Q: What does HSE give for CoAsO₄ (No. 10)?
A: The calculated lowest direct band-gap energy E_dir is 4.450 eV.

Q: What does r²SCAN give for AgCd₂AlSe₄ (No. 25)?
A: The ρ is 5.200 g/cm^3 and the mean nearest-neighbour distance is 2.484 Å.

Q: What does GGA-PBEsol give for YGaS₃ (No. 62)?
A: The V/N is 19.3 A^3/atom.

Task: estimate the GGA-PBEsol result for Cs₂PbF₂Cl₄ (No. 139).
Answer: ΔHf -1.75 eV atom⁻¹

Task: estimate the HSE result for VBAsO (P4/nmm).
Answer: calculated bandgap 0.00 eV

Task: estimate the HSE result for Ba₂Ga₃Al₄Ge (No. 115).
Answer: calculated bandgap 0.00 eV

Q: What does DD-RSH-CAM give for C22H14N2 (P21/c) (at 2 GPa)?
A: The calculated lowest direct band-gap energy E_dir is 3.419 eV.

Task: estimate the r²SCAN result for SrGeH₆ (No. 166).
Answer: V/N 10.3 A^3/atom